CrCuO4 (Cmcm), ε_[100] = -0.8%, uniaxial by PBEsol (remark: doubtful: this method may have relaxed the cell to another structure than the given one) => electronic DOS in a window of about ±0.4 eV centered on the Fermi energy 0.424 states/eV per atom
C12Br8N4S2 (C2/m) by r2SCAN+rVV10 => electronic DOS in a window of about ±0.4 eV centered on the Fermi energy 0.243 states/eV per atom
R-phase TiNi (P-3), ε_biax = -1% in the (0001) plane by r2SCAN => electronic DOS in a window of about ±0.4 eV centered on the Fermi energy 1.051 states/eV per atom, E_strained − E_unstrained 1.345 meV atom⁻¹, half-trace of the in-plane stress tensor (compression negative) -1.702 GPa
GaCu3Pd4 (Pmmm) by LDA => electronic DOS in a window of about ±0.4 eV centered on the Fermi energy 0.266 states/eV per atom
Ta7Cu6 (R-3m) by WC => electronic DOS in a window of about ±0.4 eV centered on the Fermi energy 0.770 states/eV per atom
Ag6PO5Br (F-43m) by LDA => electronic DOS in a window of about ±0.4 eV centered on the Fermi energy 0.429 states/eV per atom
PdPtCo3 (R3m), spin polarisation off by PBEsol => electronic DOS in a window of about ±0.4 eV centered on the Fermi energy 2.254 states/eV per atom
Co4Nb3TaP4 (Pm), at a pressure of 6 GPa by M11-L => electronic DOS in a window of about ±0.4 eV centered on the Fermi energy 0.641 states/eV per atom
ZrTiSe2Te2 (P-3m1) by rev-vdW-DF2 => electronic DOS in a window of about ±0.4 eV centered on the Fermi energy 0.443 states/eV per atom
V2WN3 (P3), +2% biaxial strain in the (0001) plane by LAK => electronic DOS in a window of about ±0.4 eV centered on the Fermi energy 0.624 states/eV per atom
PtNiFe6N2 (P4/mmm), ordered, space group P4/mmm, 67% unlike pairs by r2SCAN => electronic DOS in a window of about ±0.4 eV centered on the Fermi energy 0.725 states/eV per atom, spin polarization near E_F -77.08 %, maximum site-projected spin moment 2.812 μB, ΔE vs. Fm-3m order -1.808 meV atom⁻¹
NbGa4Se8 (C2/m) by N12 => electronic DOS in a window of about ±0.4 eV centered on the Fermi energy 0.239 states/eV per atom